Computed values

## MgSr2Sb2 [Cmc21], La-for-Sr substitution, site 4a at 0 0.03 0, in the growth that favours it most
r2SCAN+rVV10 with HSE06 band edges results
formation energy with Fermi level in mid gap: 0.09 eV

## Tb2SiCl2 [P-3m1], vacancy on the Si sublattice, in the growth that favours it most
r2SCAN+rVV10 with HSE06 band edges results
remark: further charges may be stable
formation energy with Fermi level in mid gap: 0.54 eV

## rhombohedral BiBa2SbO6, Si-for-Sb substitution, in the growth that favours it most
r2SCAN with HSE06 band edges results
formation energy with Fermi level in mid gap: 2.42 eV

## chalcopyrite ZnGeAs2, Al-for-Ge substitution, in the growth that favours it most
r2SCAN with HSE06 band edges results
formation energy with Fermi level in mid gap: -0.10 eV